Q: What does GGA-PBEsol give for cubic perovskite BaTiO$_{3}$?
A: The maximum phonon frequency at Γ (simulation cell) is 748.9 1/cm.

Task: estimate the r²SCAN result for Nb2Mo2CN3 [Pm].
Answer: electron-phonon coupling parameter 0.229 and mean free path of electrons at 300 K 11.64 nm

Task: estimate the MACE-MPA-0+D3(BJ) (machine-learned potential) result for YPO2S [P3m1] (remark: doubtful: it relaxed to a cell whose proportions differ from the given one's by over 8%).
Answer: atomic volume 14.8 Å³/atom

Q: What does GGA-PBEsol give for cubic HfCuNiAl intermetallic [F$\bar{4}$3m, #216]?
A: The lowest ω$_{opt}$(Γ) (< 0 if imaginary) is 129.9 1/cm, the electron-phonon coupling parameter is 0.380 and the mean free path of electrons at 300 K is 5.737 nm.

Q: What does r²SCAN give for TaMoN [P4/nmm]?
A: The D(E) averaged from about 0.2 eV below to about 0.2 eV above E$_{F}$ is 0.253 states/eV per atom.

Q: What does r2SCAN+SOC give for rhombohedral ZrSi$_{3}$CGe$_{3}$ [R3m, #160]?
A: The D(E) averaged from about 0.2 eV below to about 0.2 eV above E$_{F}$ is 0.068 states/eV per atom.

Task: estimate the GGA-PBEsol result for rhombohedral BeCuSb (beryllium copper antimonide) [R$\bar{3}$m, #166].
Answer: D(E) averaged from about 0.2 eV below to about 0.2 eV above E$_{F}$ 0.346 states/eV per atom

Q: What does MS2 give for Au2InZn3 [P-4m2]?
A: The calculated band gap is 0.00 eV.

Task: estimate the MACE-MPA-0 (machine-learned potential) result for cubic TiPtSi (titanium platinum silicide) [F$\bar{4}$3m, #216] (at 12 GPa).
Answer: atomic volume 16.2 Å³/atom

Task: estimate the PET-OMat-S (machine-learned potential) result for Li2Sr2PBi [P-6m2] (remark: without LO-TO splitting).
Answer: highest phonon wavenumber at q = 0 (without LO–TO splitting) 410 1/cm

Q: What does r²SCAN give for rhombohedral Au$_{3}$TeSe$_{3}$Br [R3m, #160]?
A: The hole conductivity effective mass (directional harmonic mean) is 1.019 m₀.

Task: estimate the r²SCAN result for cubic ScAgCuIn intermetallic [F$\bar{4}$3m, #216].
Answer: atomic volume 17.7 Å³/atom